Simulation summary

## hydroxylated α-cristobalite SiO2(101) with 4.9 single silanols per nm², reaction O-H* + VCp2 → O-V(C5H5)* + CpH (first ligand exchange), slab model with a 1.63 nm² lateral cell
RPBE//r2SCAN+rVV10 results
remark: r2SCAN+rVV10 missed its lab check on barriers; a second program differs on some of this step's energies
activation barrier (from the adsorbed state): 1.21 eV
transition-state energy (relative to the separated reactants): 1.51 eV
reverse barrier (from the adsorbed products): 0.84 eV
overall barrier (largest rise from any state to a later one, desorption included): 1.51 eV

## (2×1) Si(100) with F on every dimer atom, one each, etch step (*O)(*Si)(*SiF)SiF + F(g) → (*O)(*Si)SiF2 + *SiF• (F• breaking the Si-Si dimer bond; O inserted in one of its back bonds), periodic surface cell, 1.18 nm² in area
r2SCAN+rVV10 results
remark: this method missed its lab check on barriers; no saddle was found; semilocal DFT tends to lower or remove radicals' barriers
activation barrier (from the start of the path): 0.00 eV

## otherwise clean Si(001)-2×1 with a top layer of Ge, reaction SbH* → Sb* + H* (decomposition of an adsorbed fragment; the group's H moves to a surface Ge atom that is two bonds from its site) bridging the two atoms of one dimer (Ge and Ge), simulation box cross-sectional area: 2.36 nm2
HSE06-D3(BJ)//r2SCAN+rVV10 results
remark: r2SCAN+rVV10 missed its lab check on barriers; a spin crossing wasn't calculated; the path was followed in a higher electronic state
activation barrier: 0.85 eV
reverse barrier: 0.84 eV